DFT results

Cu2PdSn (space group Pmn21), neutral Pd on the Cu site (site 2 of 2), 32-site supercell by DFT (PBEsol) → mean density of states in a window of roughly ±0.4 eV centred on E_F 0.361 states/eV per atom
YAu2Si2 (space group I4/mmm) by DFT (PBEsol) → mean density of states in a window of roughly ±0.4 eV centred on E_F 0.246 states/eV per atom